First-principles data

DFT-r2SCAN run on SnSi2As4 (P-42m) finished: electron occupation of the 4p subshell per arsenic atom = 3.5, normalized first moment of the occupied As 4p projected density of states about the VBM = -3.20 eV
DFT-r2SCAN run on ZnCaAs (#12) finished: electron occupation of the 3d subshell per zinc atom = 10, normalized first moment of the occupied Zn 3d projected density of states about the VBM = -7.66 eV, electron occupation of the 4s subshell per arsenic atom = 1.8, normalized first moment of the occupied As 4s projected density of states about the VBM = -11.10 eV, electron occupation of the 4p subshell per arsenic atom = 4.9, normalized first moment of the occupied As 4p projected density of states about the VBM = -2.80 eV
DFT-r2SCAN run on Ca6ZnAl (I4/mmm) finished: electron occupation of the 3d subshell per zinc atom = 10, band center ε_3d − EF of occupied Zn states = -7.19 eV, electron occupation of the 3p subshell per aluminum atom = 3.6, band center ε_3p − EF of occupied Al states = -1.18 eV
DFT-r2SCAN run on K2TlLaO4 (P2/m) finished: electron occupation of the 5d subshell per lanthanum atom = 1.2, normalized first moment of the occupied La 5d projected density of states about the VBM = -1.79 eV, electron occupation of the 4f subshell per lanthanum atom = 0.3, normalized first moment of the occupied La 4f projected density of states about the VBM = -0.70 eV, electron occupation of the 2p subshell per oxygen atom = 4.9, normalized first moment of the occupied O 2p projected density of states about the VBM = -1.08 eV
DFT-r2SCAN run on Ga3Cu2Zr (#65) finished: electron occupation of the 4p subshell per gallium atom = 2.3, band center ε_4p − EF of occupied Ga states = -3.68 eV
DFT-r2SCAN run on Ca3In4Sn (Cmcm) finished: electron occupation of the 5p subshell per tin atom = 3.6, band center ε_5p − EF of occupied Sn states = -2.27 eV
DFT-r2SCAN run on VZnEu2O2S2 (#156) finished: electron occupation of the 3d subshell per vanadium atom = 3.6, band center ε_3d − EF of occupied V states = -2.18 eV, electron occupation of the 2p subshell per oxygen atom = 4.9, band center ε_2p − EF of occupied O states = -5.21 eV, electron occupation of the 3p subshell per sulfur atom = 4.9, band center ε_3p − EF of occupied S states = -5.10 eV
DFT-r2SCAN run on Nb4Zr2C3P3 (#15) finished: electron occupation of the 4d subshell per zirconium atom = 3.0, electron occupation of the 4d subshell per niobium atom = 4.1, electron occupation of the 2p subshell per carbon atom = 3.2, band center ε_2p − EF of occupied C states = -4.17 eV, electron occupation of the 3p subshell per phosphorus atom = 3.7, band center ε_3p − EF of occupied P states = -3.81 eV
DFT-r2SCAN run on InZn3Au4Y2 (#115) finished: electron occupation of the 4d subshell per yttrium atom = 2.2, band center ε_4d − EF of occupied Y states = -2.41 eV, electron occupation of the 5d subshell per gold atom = 9.7, band center ε_5d − EF of occupied Au states = -5.04 eV, electron occupation of the 3d subshell per zinc atom = 10, band center ε_3d − EF of occupied Zn states = -7.58 eV
DFT-r2SCAN run on ThTl3F7 (#63) finished: electron occupation of the 6s subshell per thallium atom = 1.8, normalized first moment of the occupied Tl 6s projected density of states about the VBM = -2.49 eV, electron occupation of the 6p subshell per thallium atom = 0.5, normalized first moment of the occupied Tl 6p projected density of states about the VBM = -3.36 eV, electron occupation of the 6d subshell per thorium atom = 1.1, normalized first moment of the occupied Th 6d projected density of states about the VBM = -4.44 eV
DFT-r2SCAN run on Zn6Pt3La2 (#189) finished: electron occupation of the 5d subshell per lanthanum atom = 2.3, band center ε_5d − EF of occupied La states = -2.95 eV, electron occupation of the 4f subshell per lanthanum atom = 0.2, band center ε_4f − EF of occupied La states = -2.16 eV, electron occupation of the 5d subshell per platinum atom = 9.2, band center ε_5d − EF of occupied Pt states = -3.43 eV
r2SCAN+U run on Cd3CuRb4F12 (#139) finished: electron occupation of the 4p subshell per rubidium atom = 6.0, normalized first moment of the occupied Rb 4p projected density of states about the VBM = -8.81 eV, electron occupation of the 3d subshell per copper atom = 9.1, normalized first moment of the occupied Cu 3d projected density of states about the VBM = -3.25 eV, electron occupation of the 4d subshell per cadmium atom = 9.9, normalized first moment of the occupied Cd 4d projected density of states about the VBM = -6.11 eV
DFT-r2SCAN run on ZnCu (#12) finished: electron occupation of the 3d subshell per copper atom = 9.8, band center ε_3d − EF of occupied Cu states = -3.34 eV, electron occupation of the 3d subshell per zinc atom = 10, band center ε_3d − EF of occupied Zn states = -7.80 eV
r2SCAN+U+rVV10 run on CoCuKBr5 (#15) finished: electron occupation of the 4p subshell per bromine atom = 5.5, normalized first moment of the occupied Br 4p projected density of states about the VBM = -1.87 eV
DFT-r2SCAN run on Li2LaNpO6 (R-3) finished: electron occupation of the 5d subshell per lanthanum atom = 1.0, normalized first moment of the occupied La 5d projected density of states about the VBM = -2.37 eV, electron occupation of the 4f subshell per lanthanum atom = 0.2, normalized first moment of the occupied La 4f projected density of states about the VBM = -1.32 eV, electron occupation of the 6d subshell per neptunium atom = 1.7, normalized first moment of the occupied Np 6d projected density of states about the VBM = -3.17 eV
DFT-r2SCAN run on MnC4N6 (P42/mnm) finished: electron occupation of the 3d subshell per manganese atom = 5.2, normalized first moment of the occupied Mn 3d projected density of states about the VBM = -1.90 eV, electron occupation of the 2p subshell per carbon atom = 1.8, normalized first moment of the occupied C 2p projected density of states about the VBM = -5.19 eV, electron occupation of the 2p subshell per nitrogen atom = 3.5, normalized first moment of the occupied N 2p projected density of states about the VBM = -4.55 eV
DFT-r2SCAN run on RhAuSe4 (#12) finished: electron occupation of the 5d subshell per gold atom = 9.5, band center ε_5d − EF of occupied Au states = -4.25 eV, electron occupation of the 4d subshell per rhodium atom = 7.9, band center ε_4d − EF of occupied Rh states = -2.88 eV, electron occupation of the 4p subshell per selenium atom = 4.2, band center ε_4p − EF of occupied Se states = -3.79 eV
DFT-r2SCAN run on Ir4NbLa2Ge3 (#115) finished: electron occupation of the 5d subshell per lanthanum atom = 2.2, band center ε_5d − EF of occupied La states = -2.70 eV, electron occupation of the 4f subshell per lanthanum atom = 0.2, band center ε_4f − EF of occupied La states = -2.05 eV, electron occupation of the 4d subshell per niobium atom = 4.2, band center ε_4d − EF of occupied Nb states = -2.81 eV
DFT-r2SCAN run on svyatoslavite (Al2CaSi2O8) finished: electron occupation of the 3p subshell per aluminum atom = 0.7, normalized first moment of the occupied Al 3p projected density of states about the VBM = -3.39 eV, electron occupation of the 3p subshell per silicon atom = 0.9, normalized first moment of the occupied Si 3p projected density of states about the VBM = -3.89 eV, electron occupation of the 2p subshell per oxygen atom = 5.2, normalized first moment of the occupied O 2p projected density of states about the VBM = -2.31 eV
DFT-r2SCAN run on AlV2N (#194) finished: electron occupation of the 3d subshell per vanadium atom = 3.8, band center ε_3d − EF of occupied V states = -2.54 eV, electron occupation of the 3p subshell per aluminum atom = 2.3, band center ε_3p − EF of occupied Al states = -3.67 eV, electron occupation of the 2p subshell per nitrogen atom = 4.1, band center ε_2p − EF of occupied N states = -6.37 eV
DFT-r2SCAN run on Al3TiC3 (#194) finished: electron occupation of the 3d subshell per titanium atom = 2.7, band center ε_3d − EF of occupied Ti states = -3.35 eV, electron occupation of the 3p subshell per aluminum atom = 1.6, electron occupation of the 2p subshell per carbon atom = 3.8, band center ε_2p − EF of occupied C states = -4.33 eV
DFT-r2SCAN run on Ho3Pd4Ge4 (Immm) finished: electron occupation of the 4p subshell per germanium atom = 3.0, band center ε_4p − EF of occupied Ge states = -3.07 eV
DFT-r2SCAN run on Au6AgBa2Si (#166) finished: electron occupation of the 3p subshell per silicon atom = 3.3, band center ε_3p − EF of occupied Si states = -4.39 eV
r2SCAN+rVV10 run on C24H12I4N2 (#2) finished: electron occupation of the 2p subshell per carbon atom = 2.8, normalized first moment of the occupied C 2p projected density of states about the VBM = -5.01 eV, electron occupation of the 1s subshell per hydrogen atom = 0.7, normalized first moment of the occupied H 1s projected density of states about the VBM = -6.16 eV, electron occupation of the 2p subshell per nitrogen atom = 3.5, normalized first moment of the occupied N 2p projected density of states about the VBM = -4.26 eV
DFT-r2SCAN run on Mn2SnS4 (P2/m) finished: electron occupation of the 3d subshell per manganese atom = 5.3, band center ε_3d − EF of occupied Mn states = -3.37 eV, electron occupation of the 5s subshell per tin atom = 1.6, band center ε_5s − EF of occupied Sn states = -6.14 eV, electron occupation of the 5p subshell per tin atom = 1.7, electron occupation of the 3p subshell per sulfur atom = 4.8
DFT-r2SCAN run on RhSbTe (#14) finished: electron occupation of the 4d subshell per rhodium atom = 8.3, band center ε_4d − EF of occupied Rh states = -3.08 eV, electron occupation of the 5s subshell per antimony atom = 1.7, band center ε_5s − EF of occupied Sb states = -9.73 eV, electron occupation of the 5p subshell per antimony atom = 3.1, band center ε_5p − EF of occupied Sb states = -3.59 eV
r2SCAN+rVV10 run on C26H39Cl2DyN2O4 (C2) finished: electron occupation of the 2p subshell per nitrogen atom = 3.7, normalized first moment of the occupied N 2p projected density of states about the VBM = -3.81 eV, electron occupation of the 1s subshell per hydrogen atom = 0.7, normalized first moment of the occupied H 1s projected density of states about the VBM = -5.31 eV, electron occupation of the 5d subshell per dysprosium atom = 1.4, normalized first moment of the occupied Dy 5d projected density of states about the VBM = -2.20 eV
DFT-r2SCAN run on SnNb2C (#12) finished: electron occupation of the 2p subshell per carbon atom = 3.2, band center ε_2p − EF of occupied C states = -4.75 eV
r2SCAN+U run on Sr2FeSnO6 (P4/mmm) finished: electron occupation of the 3d subshell per iron atom = 5.6, band center ε_3d − EF of occupied Fe states = -6.16 eV, electron occupation of the 5s subshell per tin atom = 0.5, band center ε_5s − EF of occupied Sn states = -7.64 eV, electron occupation of the 5p subshell per tin atom = 0.9, band center ε_5p − EF of occupied Sn states = -4.82 eV
r2SCAN+rVV10 run on C13H10BrNO (#2) finished: electron occupation of the 2p subshell per nitrogen atom = 3.8, normalized first moment of the occupied N 2p projected density of states about the VBM = -5.95 eV, electron occupation of the 4p subshell per bromine atom = 5.0, normalized first moment of the occupied Br 4p projected density of states about the VBM = -2.45 eV
DFT-r2SCAN run on Ag3In5 (P63/mcm) finished: electron occupation of the 4d subshell per silver atom = 9.8, band center ε_4d − EF of occupied Ag states = -5.27 eV, electron occupation of the 5s subshell per indium atom = 1.4, band center ε_5s − EF of occupied In states = -4.91 eV, electron occupation of the 5p subshell per indium atom = 2.0, band center ε_5p − EF of occupied In states = -3.60 eV
r2SCAN+rVV10 run on (H3O)CF3SO3 (#14) finished: electron occupation of the 2p subshell per oxygen atom = 4.9, normalized first moment of the occupied O 2p projected density of states about the VBM = -3.11 eV, electron occupation of the 2p subshell per fluorine atom = 5.3, normalized first moment of the occupied F 2p projected density of states about the VBM = -4.90 eV